DFT results

We ran r²SCAN on NaCaGeO₃(OH) (P2₁) and found that its bulk over shear modulus is 1.99, its longitudinal sound speed is 6.38 km/s, its transverse sound speed is 3.50 km/s, its mean sound speed is 3.90 km/s, its Debye temperature is 502 K and its minimum lattice thermal conductivity is 1.4 W/(m K).
When Mg₃BiSb (P1̄) is calculated with r2SCAN+rVV10, the bulk over shear modulus is 2.76, the longitudinal sound speed is 3.36 km/s, the transverse sound speed is 1.66 km/s, the mean sound speed is 1.87 km/s, the Debye temperature is 178 K and the minimum lattice thermal conductivity is 0.38 W/(m K).
When Ba₄Rh₂AuZn (P6̄m2) is calculated with r2SCAN+rVV10 (remark: metallic, and in good metals electrons carry most of the heat), the bulk over shear modulus is 4.55, the longitudinal sound speed is 2.27 km/s, the transverse sound speed is 0.94 km/s, the mean sound speed is 1.06 km/s, the Debye temperature is 94 K and the minimum lattice thermal conductivity is 0.21 W/(m K).
When Mg₂Ag₂Au₃ (C2/m) is calculated with r²SCAN (remark: metallic, and in good metals electrons carry most of the heat), the bulk over shear modulus is 2.95, the longitudinal sound speed is 3.57 km/s, the transverse sound speed is 1.72 km/s, the mean sound speed is 1.94 km/s, the Debye temperature is 222 K and the minimum lattice thermal conductivity is 0.58 W/(m K).